Ir$_7$Sc in Fm-3m
functional: DFT (r2SCAN)
enthalpy of formation: -0.39 eV per atom

SiSe in Cmcm
functional: r²SCAN+rVV10
enthalpy of formation: -0.33 eV per atom

SiP2OF2 in P-1
functional: r²SCAN+rVV10
enthalpy of formation: -2.16 eV per atom

Cd$_2$MgLi in Fm-3m
functional: DFT (r2SCAN)
enthalpy of formation: -0.18 eV per atom

ScTm$_3$Te$_6$ in Fdd2
functional: DFT (r2SCAN)
enthalpy of formation: -1.59 eV per atom

Ga$_3$Ba$_3$Si$_2$AsO$_{14}$ in P321
functional: DFT-PBEsol
enthalpy of formation: -2.49 eV per atom

Tl$_3$CaF in P4/nmm
functional: r²SCAN+rVV10
enthalpy of formation: -1.35 eV per atom

Zn$_2$TeO$_3$Cl$_2$ in P2$_1$/m
functional: r²SCAN+rVV10
enthalpy of formation: -1.39 eV per atom